At the r2SCAN meta-GGA level, BaSn3Zn4 (P4/mmm, no. 123) shows a per-atom electron population of the occupied Sn(5p) states of 3.8 and a Sn 5p-band center vs. E_F (occupied states) of -2.77 eV. According to r2SCAN meta-GGA, Ru2Si3 (Pbcn) has a Bader partial charge averaged over Ru sites of -0.96 e and a Bader partial charge averaged over Si sites of 0.64 e.